DFT (r2SCAN) run on monoclinic β-Ga2O3 (C2/m) with 8.33% of the Ga atoms replaced by Re (3.2×10²¹ cm⁻³), periodic array of neutral dopants, site beside 6 O, at the undoped r2SCAN lattice, no spin-orbit coupling (remark: not checked against measurements; dopant states pin the Fermi level, so the carrier count is an estimate) finished: calculated majority-spin in-gap impurity band centroid above the valence band edge = 2.68 eV, calculated offset from the valence band maximum to the bottom of the majority-spin in-gap dopant band = 2.40 eV, calculated in-gap impurity band (IB) upper edge for majority spin (VBM = 0) = 3.00 eV, majority-spin in-gap impurity band (IB) filling factor = 100 %, percentage rhenium character of the dopant-induced in-gap band in the majority spin channel = 78 %, proportion of the impurity-induced majority-spin gap states on the rhenium atom's nearest neighbours = 14 %